According to r2SCAN meta-GGA, interstitial Re in Ta2AlC (P63/mmc) has a magnetic moment of Re of 0 μB, a relaxation volume of 13.7 Å³, a shortest Re-Al distance of 2.36 Å and a shortest Re-Ta distance of 2.65 Å.